We ran PBEsol+U on Cl substituting for O (next to 1 Ti) in tetragonal PbTiO3 (P4mm) (5.56% Cl) and found that its net spin magnetic moment per cell is 1 Bohr magnetons and its largest local magnetic moment (spin contribution) is 0.634 Bohr magnetons. When a (100)-oriented surface of ordered PbS₀.₅Se₀.₅ (P4/nmm, #129) (4.2 Å thick film) is calculated with DFT-LDA, the E_vac − E_CBM is 3.60 eV. We ran PET-MAD-S 1.6 (machine-learned potential) on a (110)-oriented surface of theta-aluminum(III) oxide (11.3 Å thick film) and found that its γ_surf is 2.48 J/m2. When Al2O3 (phase not stated) is measured, the mean surface energy is 0.905 J/m² (polycrystal). When TiW₂CN₂ (P6̄m2, #187) is calculated with GGA-PBEsol, the bulk modulus is 365 GPa. When W substituting for Mo in MoRu (P-6m2) (1 in 18) is calculated with r²SCAN+rVV10, the density of states N(E) averaged over approximately E_F ± 0.4 eV is 0.880 states/eV per atom. We ran GGA-PBEsol on a (111)-oriented surface of potassium hexachloromolybdate(IV) (Fm3̄m, #225) (22.5 Å thick film) and found that its work function is 5.14 eV. When a N dopant on an O site (6-fold site) in BST 50/50 (I4mm, #107) (site fraction 1/24) is calculated with GGA-PBEsol, the a is 5.563 Å, the unit cell dimension c is 7.955 Å, the mean separation between the doped site and its nearest neighbour (NN) is 1.940 Å and the ΔV_atom/V_atom is 0.220 %. When Zn6P3I2Br (P31m) is calculated with DFT-LDA, the heat of formation is -0.29 eV per atom.